With DFT-r2SCAN, we obtain for InAs (space group F-43m, No. 216) (compressed along the [100] axis, cell otherwise free to relax) an elastic modulus E in the small-strain limit of 51 GPa. With DFT-PBEsol, we obtain for CoFe (space group Pm-3m) (in tension along [100], other stresses relaxed) an elastic modulus E in the small-strain limit of 159 GPa. With DFT-r2SCAN, we obtain for VSi2 (space group P6222, No. 180) (C40-type, [2-1-10] tensile loading, transverse and shear stresses relaxed) an elastic modulus E in the small-strain limit of 380 GPa. Calculations on CoAl (space group Pm-3m, No. 221) (under [211] uniaxial tensile stress) with DFT-r2SCAN yield an elastic modulus E in the small-strain limit of 355 GPa. Calculations on VAl3 (space group I4/mmm, No. 139) (D0₂₂, uniaxial tension along [110], other stresses relaxed) with DFT-r2SCAN yield an elastic modulus E in the small-strain limit of 313 GPa. Calculations on HfB2 (space group P6/mmm, No. 191) (AlB2-type crystal, [10-10] tensile test, cell otherwise free to relax) with DFT-r2SCAN yield an elastic modulus E in the small-strain limit of 586 GPa. Calculations on BAs (space group F-43m, No. 216) (compressed along the [100] axis, cell otherwise free to relax) with DFT-r2SCAN yield an elastic modulus E in the small-strain limit of 263 GPa. With DFT-r2SCAN, we obtain for IrAl3 (space group P63/mmc, No. 194) (Na3As-type crystal, [10-10] tensile test, cell otherwise free to relax) an elastic modulus E in the small-strain limit of 131 GPa. With DFT-r2SCAN, we obtain for ZrN (space group Fm-3m, No. 225) (compressed along the [100] axis, cell otherwise free to relax) an elastic modulus E in the small-strain limit of 496 GPa.